Within r2SCAN with semicore states, an O atom (bonded to 4 Ga at 1.83 to 2.13 Å) in amorphous Ga2O3 (defect-free, quenched sample 2) (remark: such values missed their lab check; a learned potential made the glass) is found to have a C_Q(¹⁷O) of -3.25 MHz.